| Compound | Space group | Theory | Remark | Result |
|---|---|---|---|---|
| orthorhombic BaLaAuO$_{3}$ | Cmcm | r²SCAN | elastically unstable | volumetric mass density 7.07 g cm⁻³ |
| tetragonal BaRhIrGa$_{2}$ | I-4m2 | r²SCAN | - | d$_{NN}$(Ir–Ga) 2.47 Å; d$_{NN}$(Rh–Ga) 2.47 Å; d$_{NN}$(Ba–Rh) 3.45 Å |